Computed values

tetragonal Ag1 La1 O1 Te1 (space group P4/nmm), O_Te center by r²SCAN with HSE06 band edges => transition level (0/−2) above Ev 0.80 eV, transition level (0/−2) below Ec 1.59 eV, triple acceptor level (−2/−3) above Ev 2.20 eV, triple acceptor level (−2/−3) below Ec 0.20 eV, transition level (−3/−4) above Ev 2.24 eV, transition level (−3/−4) below Ec 0.15 eV